Computed values

## Ga2AuAlBa (Imm2, no. 44)
PET-OMat-S (machine-learned potential) results
cell volume per atom: 23.3 Å3/atom

## ordered Ga0.5Al0.5P (R3m, no. 160), at 1.5 gigapascals
GFN1-xTB (tight binding) results
cell volume per atom: 21.4 Å3/atom

## SnAs2O6F2 (P-3m1)
SevenNet-0+D3(BJ) (machine-learned potential) results
cell volume per atom: 15.1 Å3/atom

## Nb2CuAl (I4/mmm)
PET-OMAD-S (machine-learned potential) results
remark: doubtful: it relaxed to a cell whose proportions differ from the given one's by over 8%
cell volume per atom: 15.5 Å3/atom

## ordered Ge0.5Si2.5C (Pmm2, no. 25), uniaxial strain ε = +1.2% along [100]
mBEEF results
cell volume per atom: 14.8 Å3/atom

## MgCaSrAsP (Cmc2_1, no. 36)
optB88-vdW results
cell volume per atom: 25.5 Å3/atom

## Ta2BaNaO6 (P4/mmm, no. 123)
DFT-r2SCAN results
cell volume per atom: 13.0 Å3/atom

## MgPo (F-43m)
DFT-PBEsol results
cell volume per atom: 36.4 Å3/atom